- Zn3SeTe2 (P63mc): GLLB-SC me* 0.11 m_e
- gallium aluminum arsenide Ga2AlAs3 (Imm2), -2% isotropic strain within the (001) plane: revPBE me* 0.07 m_e
- ZrSnHf2Si4O16 (Immm): RPBE me* 0.65 m_e
- ordered Zr0.5Ti0.5O2 (Cmmm), +0.5% isotropic strain within the (001) plane: DFT (PBEsol) (remark: doubtful) me* 0.88 m_e
- ordered GaP0.4As0.4Sb0.2 (Cm), +1% isotropic strain within the (001) plane: DFT (PBEsol) me* 0.04 m_e
- In2TeSe (R3m), -4.5% biaxial strain in the (0001) plane: PBE+D3(BJ) me* 0.09 m_e
- Y3CF5 (P-62m), external pressure of 6 GPa: GLLB-SC me* 0.52 m_e
- CuAlSSe (Pmm2): r2SCAN meta-GGA me* 0.22 m_e
- zirconium tin carbide ZrSn3C4 (P-43m), under uniaxial strain of +1% in the [001] direction: DFT-LDA me* 0.39 m_e
- ordered Cd0.4Zn0.6S0.8Se0.2 (R3m), external pressure of 0.5 GPa: WC me* 0.14 m_e
- lead cadmium telluride PbCdTe2 (Pmn21): DFT (PBEsol) (remark: doubtful) me* 0.59 m_e
- ordered In0.5Al0.5N (Cm), +3.6% strain along the [010] axis, no transverse cell relaxation: PBE+D3 me* 0.16 m_e
- ordered Hf0.5Zr0.5Se2, 2D sheet, uniaxial strain εxx = +3%, x ∥ shortest lattice vector: r2SCAN meta-GGA me* 0.37 m_e
- zirconium molybdenum oxide ZrMoO5 (Pm), +2% (010) biaxial strain, out-of-plane dimension fixed: DFT (PBE) (remark: doubtful) me* 0.73 m_e
- Sc2PbHfO6 (R-3), at 3 GPa: DFT (PBE) (remark: doubtful) me* 0.78 m_e
- Y4AsO4Cl (P2/m), under uniaxial strain of +0.5% in the [010] direction: DFT (PBE) me* 0.71 m_e